First-principles data

[transition-state theory on ωB97M-V//r2SCAN+rVV10] α-cristobalite SiO2(101) with 4.9 single Si-OH groups per nm², reaction O-V(NEtMe)3* → O-VH(NEtMe)2* + MeN=CHMe (β-hydride elimination; following O-H* + V(NEtMe)4 → O-V(NEtMe)3* + HNEtMe; the grafted V is bonded to one O of the surface), 1.63 nm² slab cell (remark: not checked against measurements; the products lie above the transition state): log10 of k in 1/s for the activated step at a temperature of 100 °C = -12.1, log10 of k in 1/s for the activated step at a temperature of 200 °C = -6.9, log10 of k in 1/s for the activated step at a temperature of 300 °C = -3.5, log10 of k in 1/s for the activated step at a temperature of 400 °C = -1.1
[r2SCAN molecular dynamics] amorphous HfO2 surface with 6.7 nm⁻² OH, modified by OH→Cl replacement at 6.7 nm⁻², recoil ejection of HfCl from the surface, collective outward surface-normal recoil of 15.38 eV on HfCl with its co-shared ligands, 3 Hf-O, 3 Hf-Cl and 1 Cl-Hf substrate bonds, Hf 3.66 Å below the highest atom, 1.19 nm² cell, 0 K, one trajectory, ejecta = kicked atoms and ligands that came along, less those that separated (remark: may be off, as the trajectory didn't conserve energy well; a learned potential made the glass): elevation gain of the departing fragment at 15.21 fs = 0.55 Å, elevation gain of the departing fragment at 31.55 fs = 1.06 Å, elevation gain of the departing fragment at 48.88 fs = 1.51 Å, elevation gain of the departing fragment at 71.79 fs = 2.00 Å, elevation gain of the departing fragment at 101.95 fs = 2.52 Å, elevation gain of the departing fragment at 137.74 fs = 3.03 Å